First-principles data

Task: estimate the r2SCAN result for Ti$_{3}$Te (titanium telluride) [P2$_{1}$/m].
Answer: volume 19 Å³/atom

Task: estimate the HSE06 result for Tl2Pb2Ge2O7 [P-3m1].
Answer: calculated least direct gap 3.59 eV, calculated band gap with spin-orbit coupling 3.46 eV and calculated least direct gap with spin-orbit coupling 3.52 eV